{"compound": "β-Sn", "space_group": "I41/amd", "system": "-3% biaxial strain in the (001) plane", "method": "DFT-PBE", "calculated band gap [eV]": 0.00, "experimental value": "unstrained Sn (I41/amd): band gap = 0 eV (a metal, no gap)"}
{"compound": "ordered CsTa0.5Nb0.5O3", "space_group": "Fm-3m", "method": "PBE0@PBE", "calculated band gap [eV]": 3.94}
{"compound": "ordered Hf0.25Zr0.25Ti0.5O2", "space_group": "I-4", "method": "DFT-HSE06", "calculated band gap [eV]": 4.80}
{"compound": "La1 O6 Sc1 Y2", "space_group": "R3", "method": "DFT-HSE06", "calculated band gap [eV]": 5.77}